First-principles data

| Compound | System | Method | Remark | Result |
|---|---|---|---|---|
| tetragonal (P42/nmc) ZrO2 | clamped to the polar phase's (101) plane at +2% biaxial strain, in its own lowest orientation | r²SCAN | the same calculation in r2SCAN+rVV10 missed its lab check | tr(ε^S)/3 (static, relative) 50.0; zero-frequency out-of-plane permittivity, strain-clamped, with the fourfold axis roughly 45° from the film normal 40.7; smallest principal static relative permittivity, strain-clamped 17.4; middle principal static relative permittivity at fixed strain 63.6; maximum principal static dielectric constant, strain-clamped 68.9 |
| tetragonal (P42/nmc) ZrO2 supercell with 12.5 Y atoms per 100 cation sites and 3.12 compensating vacancies per 100 O sites, with the dopants filling consecutive cation planes stacked along [001] of the polar phase | stress-free, Zr28Y4O62 cell | r²SCAN | the same calculation in r2SCAN+rVV10 missed its lab check; the tetragonal cell is distorted, and is tetragonal only on average; the cell is held, and may deform if free | tr(ε^S)/3 (static, relative) 34.1; smallest principal static relative permittivity, strain-clamped 27.6; middle principal static relative permittivity at fixed strain 35.0; maximum principal static dielectric constant, strain-clamped 39.5 |
| P21/c Hf0.5Zr0.5O2 co-doped with 3.12% Y and 3.12% Ga on the cation sublattice, charge-compensated by vacancies on 1.56% of O sites | stress-free, one quasi-random Hf15Zr15YGaO63 cell | r2SCAN+rVV10 | - | tr(ε^S)/3 (static, relative) 18.5; smallest principal static relative permittivity, strain-clamped 15.8; middle principal static relative permittivity at fixed strain 19.4; maximum principal static dielectric constant, strain-clamped 20.4 |
| Ba/Nb co-substituted Pca2₁ HfO2 (Ba on 3.12% of cation sites, Nb on 6.25% of cation sites) | stress-free, one quasi-random Hf29Nb2BaO64 cell | GGA-PBEsol | - | tr(ε^S)/3 (static, relative) 24.6; ε11^S (static, a = long axis) 22.0; κ along b (static, fixed strain) 27.7; static dielectric tensor component ε33 at fixed strain, with 3 along the polar axis c 24.1 |
| rutile TiO2 with 2 Sc for Ti and 2 interstitial Li in 8 formula units | lowest arrangement found, stress-free, space group C2, the ideal rutile cell's axes a ≤ b, single domain at 0 K and fixed strain | GGA-PBEsol | the same calculation in r2SCAN+rVV10 missed its lab check; the cell is polar, so this may be a frozen ferroelectric's response; undoped rutile TiO2 comes out much too soft | average static permittivity ⟨εs⟩ 58.7; static dielectric constant ε0 in the a direction 44.2; static permittivity εb 50.7; static k value in the c direction 81.2 |
| scandium and tantalum co-doped tetragonal-phase ZrO2 (P42/nmc), at 6.25% and 6.25% of cation sites, respectively | stress-free, one quasi-random Zr28Sc2Ta2O64 cell | HSE | the same calculation in r2SCAN+rVV10 missed its lab check | tr(ε^S)/3 (static, relative) 56.8; smallest principal static relative permittivity, strain-clamped 18.7; middle principal static relative permittivity at fixed strain 71.3; maximum principal static dielectric constant, strain-clamped 80.2 |
| P42/nmc-phase HfO2 whose cation sites are 12.5% Dy and whose O sites are 3.12% vacant, the vacancies compensating the dopant | stress-free, one quasi-random Hf28Dy4O62 cell | r²SCAN | the same calculation in r2SCAN+rVV10 missed its lab check; the tetragonal cell is distorted, and is tetragonal only on average; the cell is held, and may deform if free | tr(ε^S)/3 (static, relative) 37.4; smallest principal static relative permittivity, strain-clamped 29.0; middle principal static relative permittivity at fixed strain 33.5; maximum principal static dielectric constant, strain-clamped 49.6 |
| HfO2:Sr (Pca2₁, 6.25% cation-site substitution, 3.12% of O sites vacant for charge balance) | (001) film at 0% biaxial strain, one quasi-random Hf30Sr2O62 cell | GGA-PBEsol | not checked against measurements | tr(ε^S)/3 (static, relative) 22.5; clamped out-of-plane dielectric constant of the film (static) 23.5; orientationally averaged ε∞ 5.02; ε11^S (static, a = long axis) 20.7; κ along b (static, fixed strain) 23.3; static dielectric tensor component ε33 at fixed strain, with 3 along the polar axis c 23.5 |
| tetragonal (P42/nmc) HfO2 with Mg on 3.12% of the cation sites and compensating vacancies on 1.56% of the O sites | clamped to the polar phase's (111) plane at +3% biaxial strain, in its own lowest orientation, one quasi-random Hf31MgO63 cell | GGA-PBEsol | the same calculation in r2SCAN+rVV10 missed its lab check; the tetragonal cell is distorted, and is tetragonal only on average | tr(ε^S)/3 (static, relative) 41.0; zero-frequency out-of-plane permittivity, strain-clamped, with the fourfold axis roughly 55° from the film normal 24.4; smallest principal static relative permittivity, strain-clamped 18.1; middle principal static relative permittivity at fixed strain 25.7; maximum principal static dielectric constant, strain-clamped 79.1 |
| Si-doped t-Hf0.5Zr0.5O2 (P42/nmc, 6.25% Si on cation sites) | clamped to the polar phase's (111) plane at -2% biaxial strain, in its own lowest orientation, one quasi-random Hf15Zr15Si2O64 cell | r²SCAN | the same calculation in r2SCAN+rVV10 missed its lab check; the tetragonal cell is distorted, and is tetragonal only on average | tr(ε^S)/3 (static, relative) 27.0; zero-frequency out-of-plane permittivity, strain-clamped, with the fourfold axis roughly 55° from the film normal 24.9; smallest principal static relative permittivity, strain-clamped 19.4; middle principal static relative permittivity at fixed strain 25.6; maximum principal static dielectric constant, strain-clamped 36.1 |
| P42/nmc-phase Hf0.5Zr0.5O2 whose cation sites are 3.12% Ca and whose O sites are 1.56% vacant, the vacancies compensating the dopant | clamped to the polar phase's (111) plane at +2% biaxial strain, in its own lowest orientation, one quasi-random Zr16Hf15CaO63 cell | r2SCAN+rVV10 | this method missed its lab check; the tetragonal cell is distorted, and is tetragonal only on average; linear only in small fields | tr(ε^S)/3 (static, relative) 39.1; zero-frequency out-of-plane permittivity, strain-clamped, with the fourfold axis roughly 55° from the film normal 30.6; smallest principal static relative permittivity, strain-clamped 19.6; middle principal static relative permittivity at fixed strain 38.8; maximum principal static dielectric constant, strain-clamped 59.0 |
| gadolinium and tantalum co-doped tetragonal-phase HfO2 (P42/nmc), at 6.25% and 6.25% of cation sites, respectively | stress-free, one quasi-random Hf28Gd2Ta2O64 cell | r²SCAN | the same calculation in r2SCAN+rVV10 missed its lab check; the tetragonal cell is distorted, and is tetragonal only on average; functionals disagree widely | tr(ε^S)/3 (static, relative) 59.7; smallest principal static relative permittivity, strain-clamped 20.2; middle principal static relative permittivity at fixed strain 54.6; maximum principal static dielectric constant, strain-clamped 104.3 |
| Be-doped rock-salt MgO (4 Be replacing Mg in 16 formula units) | one quasi-random cell, (001) film clamped to the lattice of NbN, space group P1, pseudocubic axes a ≤ b, single domain at 0 K and fixed strain | DFT-LDA | the same calculation in r2SCAN+rVV10 missed its lab check; the rock-salt cell is far from its ideal form; r2SCAN+rVV10 misses the rise in permittivity seen in real (Be,Mg)O films | average static permittivity ⟨εs⟩ 13.5; static relative permittivity along the film normal 9.41; static dielectric constant ε0 in the a direction 13.2; static permittivity εb 18.0; static k value in the c direction 9.41 |
| Hf0.5Zr0.5O2:(Y,H) in the polar Pca2₁ phase, 3.12% cation-site Y and 1.56% anion-site H | stress-free, one quasi-random Zr16Hf15YO63H cell | HSE | - | tr(ε^S)/3 (static, relative) 22.7; ε11^S (static, a = long axis) 19.5; κ along b (static, fixed strain) 24.3; static dielectric tensor component ε33 at fixed strain, with 3 along the polar axis c 24.1 |
| anatase polymorph of TiO2 with 1 Ga and 1 P incorporated substitutionally at Ti sites for every 8 formula units | lowest arrangement found, stress-free, space group P1, the ideal anatase cell's axes a ≤ b, single domain at 0 K and fixed strain | GGA-PBEsol | the same calculation in r2SCAN+rVV10 missed its lab check; the cell is polar, so this may be a frozen ferroelectric's response | average static permittivity ⟨εs⟩ 30.2; static dielectric constant ε0 in the a direction 36.2; static permittivity εb 37.8; static k value in the c direction 16.5 |
| monoclinic P21/c ZrO2 doped with 12.5% Ce on the cation sites | clamped to the polar phase's (001) plane at +2% biaxial strain, in its own lowest orientation, one quasi-random Zr28Ce4O64 cell | r2SCAN+rVV10 | not checked against measurements | tr(ε^S)/3 (static, relative) 21.5; out-of-plane static dielectric constant at constant strain, long and twofold axes lying in the film plane 24.0; orientationally averaged ε∞ 5.07; smallest principal static relative permittivity, strain-clamped 18.8; middle principal static relative permittivity at fixed strain 21.7; maximum principal static dielectric constant, strain-clamped 24.0 |
| t-phase HfO2 (space group P42/nmc) | stress-free | r²SCAN | the same calculation in r2SCAN+rVV10 missed its lab check; functionals disagree widely | tr(ε^S)/3 (static, relative) 122.1; smallest principal static relative permittivity, strain-clamped 16.7; middle principal static relative permittivity at fixed strain 169.6; maximum principal static dielectric constant, strain-clamped 180.0 |
| P21/c-phase Hf0.5Zr0.5O2 doped with germanium (3.12% of cations) and containing uncompensated oxygen vacancies (1.56% of oxygen sites) | stress-free, one quasi-random Zr16Hf15GeO63 cell | HSE | not checked against measurements | tr(ε^S)/3 (static, relative) 18.1; orientationally averaged ε∞ 4.43; smallest principal static relative permittivity, strain-clamped 15.6; middle principal static relative permittivity at fixed strain 18.8; maximum principal static dielectric constant, strain-clamped 20.1 |
| P21/c Hf0.5Zr0.5O2 co-doped with 3.12% La and 3.12% Sc on the cation sublattice, charge-compensated by vacancies on 1.56% of O sites | stress-free, one quasi-random Hf15Zr15LaScO63 cell | HSE | - | tr(ε^S)/3 (static, relative) 18.6; smallest principal static relative permittivity, strain-clamped 16.0; middle principal static relative permittivity at fixed strain 19.3; maximum principal static dielectric constant, strain-clamped 20.4 |
| periodic (111) heterostructure of alternating SrTiO3 and LaScO3 perovskite layers | 2 and 2 cation planes in turn, stress-free, space group P1, pseudocubic axes a ≤ b ≤ c, single domain at 0 K and fixed strain | DFT-LDA | the same calculation in r2SCAN+rVV10 missed its lab check; the cell is polar, so this may be a frozen ferroelectric's response; omits the quantum motion that keeps real SrTiO3 non-polar | average static permittivity ⟨εs⟩ 46.4; static dielectric constant along the stacking direction 48.2; static dielectric constant ε0 in the a direction 46.7; static permittivity εb 46.2; static k value in the c direction 46.3 |
| monoclinic P21/c ZrO2 doped with 6.25% Ce on the cation sites | clamped to the polar phase's (111) plane at +1% biaxial strain, in its own lowest orientation, one quasi-random Zr30Ce2O64 cell | r²SCAN | not checked against measurements | tr(ε^S)/3 (static, relative) 22.9; clamped out-of-plane static dielectric constant, long axis tilted ~55° and 2-fold axis ~55° from the film normal, the normal lying within the obtuse angle 24.1; orientationally averaged ε∞ 5.16; smallest principal static relative permittivity, strain-clamped 20.2; middle principal static relative permittivity at fixed strain 23.5; maximum principal static dielectric constant, strain-clamped 24.8 |
| scandium and tantalum co-doped tetragonal-phase ZrO2 (P42/nmc), at 3.12% and 3.12% of cation sites, respectively | stress-free, one quasi-random Zr30ScTaO64 cell | r²SCAN | the same calculation in r2SCAN+rVV10 missed its lab check; functionals disagree widely | tr(ε^S)/3 (static, relative) 98.1; smallest principal static relative permittivity, strain-clamped 19.0; middle principal static relative permittivity at fixed strain 99.4; maximum principal static dielectric constant, strain-clamped 175.8 |
| HfO2:(Al,F) in the polar Pca2₁ phase, 3.12% cation-site Al and 1.56% anion-site F | stress-free, one quasi-random Hf31AlO63F cell | r²SCAN | - | tr(ε^S)/3 (static, relative) 21.6; ε11^S (static, a = long axis) 18.8; κ along b (static, fixed strain) 23.5; static dielectric tensor component ε33 at fixed strain, with 3 along the polar axis c 22.5 |
| HfO2:(Y,F) in the polar Pca2₁ phase, 12.5% cation-site Y and 6.25% anion-site F | stress-free, one quasi-random Hf28Y4O60F4 cell | r2SCAN+rVV10 | - | tr(ε^S)/3 (static, relative) 20.1; ε11^S (static, a = long axis) 18.3; κ along b (static, fixed strain) 20.9; static dielectric tensor component ε33 at fixed strain, with 3 along the polar axis c 21.0 |